* amorphous Ga-Zn oxide (Ga:Zn = 1:5), O atom (bonded to 3 Ga at 1.83 to 1.90 Å), defect-free, quenched sample 5: HSE06 on r2SCAN geometries (remark: such values missed their lab check; a learned potential made the glass) C_Q(¹⁷O) 5.88 MHz
* protolytic elimination of CH4 from Ga(CH3O)(CH3)2 + CH3OH to form Ga(CH3O)2(CH3) in the gas phase: ωB97X-D3(BJ) r_Ga–O (new bond in product 1) 1.78 Å, MBO(Ga–O) for the new bond in the first product 1.09, Hirshfeld charge of Ga in the first product 0.62 e, length of the newly formed H–C bond in the second product 1.10 Å, H-C Mayer BO (bond formed, product 2) 1.00
* GaN, substitutional iron on the gallium site neighboring a nitrogen interstitial (Fe_Ga–N_i), charge 0, spin 2, about Cs symmetry, nucleus: Ga with 4 N at 1.94 to 1.96 Å, 3.18 Å from the atom with the most spin: r2SCAN on HSE06 geometries e²qQ/h for ⁶⁹Ga -6.54 MHz, atomic spin population (Voronoi partitioning) 0.002 electrons
* Y2O3 with an amorphous structure, one Ar atom, site of lowest insertion energy in one supercell, nearest atom of the unperturbed glass 2.14 Å from its center, tightest contact Ar–Y 2.73 Å: PBE0-D3(BJ) on r2SCAN+rVV10 geometries (remark: not checked against measurements; a learned potential made the glass; bonds of the glass change) solution energy E_sol (gas-phase reference, negative = bound) 1.24 eV
* Zr2Al2O7 with an amorphous structure, reaction Zr-O + H2 → Zr-H + H-O of one molecule with one Zr-O bond, one typical site with d(Zr–O) = 2.16 Å, CN(attacked Zr) = 6 O, CN(leaving O) = 1 Al + 2 Zr, angles at O = 117° and 125° to this bond: rev-vdW-DF2 on r2SCAN+rVV10 geometries (remark: the same calculation in r2SCAN+rVV10 missed its lab check on reaction energies; a learned potential made the glass; other bonds change too; the search is unsure in glasses with a metal; the attacked bond doesn't fully break) net reaction energy E_rxn (reference: molecule in vacuum and empty glass matrix, negative values favorable) 1.76 eV
* cyclo[C(CH3)(NCH3)N(CH3)SiH](ads) → cyclo[C(CH3)(NCH3)N(CH3)Si](ads) + H(ads) on Ni/Si-terminated NiSi(010), axes ordered b < a < c: r2SCAN+rVV10//rev-vdW-DF2 (remark: not checked against measurements; a bond is so stretched that an adsorbate may be little more than its pieces) surface reaction energy ΔE, each adsorbate in its own cell -0.24 eV
* HfH(NH2)Cl2* dissociation into HfHCl2* and NH2* on the Hf/N-terminated HfN(100) surface: rev-vdW-DF2 (remark: this method missed its lab check) forward activation barrier from the adsorbed reactant 1.57 eV
* a single Mo adatom on monolayer h-BN under 3% of biaxial tension: r2SCAN+rVV10 d_min(adatom–N) at the lowest-energy adsorption site 2.95 Å, height above the topmost atom of the clean surface at the most stable adsorption site 2.93 Å, Bader charge in the most favourable adsorption site 0.07 e, Hirshfeld spin moment (absolute value) of the adsorbed atom at its global-minimum adsorption site 5.67 μ_B
* cubic C in #227, (111) cleavage with H occupying interstitial sites on the fracture plane, 36.48 H atoms/nm² (2 per primitive in-plane cell), charge-neutral supercell, cleavage plane between atomic layers 1.54 Å apart, H in the crystal prior to cleavage: r²SCAN (remark: the guests by themselves already part the crystal) lower of the 2 distinct H Bader charges -0.03 e, higher of the 2 different partial charges on hydrogen from Bader analysis -0.02 e, shortest hydrogen-carbon distance 1.104 Å, sheet-normal dilatation 3.12 Å
* protolytic equilibrium [Hf(C3H2O4)2(H2O)3] ⇌ [Hf(C3H2O4)2(OH)(H2O)2]⁻ + H⁺ in aqueous medium, ligand, in any protonation state: malonate: PBE0-D3(BJ)/SMD//B3LYP-D4 with no outer waters and a literature proton hydration energy (remark: the same calculation in ωB97M-V/SMD missed its lab check; the method's mean absolute error on like measurements is 4.1 log units) pKa value at 25 °C 1.4
* cubic Ge in #227, bismuth replacing germanium at the Shockley partial of 90° character, Burgers vector 1/6⟨112⟩, line along ⟨110⟩, glide plane (111), core structure: glide set, with the double-period reconstruction, one defect per 16.1 Å of line: r²SCAN Bi nearest-neighbour distance at the dislocation core (q = +1) 2.72 Å, Löwdin atomic charge of Bi at the dislocation core (defect charge state +1) 0.32 e, lowest-energy site to core center distance (q = +1) 4.2 Å, Voronoi excess volume, before segregation, of its most favourable core site at charge +1 7.2 %
* 4H-SiC, carbon on the silicon site neighboring substitutional titanium on the silicon site (C_Si–Ti_Si), 4H host, C1-symmetric defect of net charge -1: PBEsol at r2SCAN's lattice mean C–C distance (defect C to 2 neighbours, 96-site cell, 1 k-point) 1.620 Å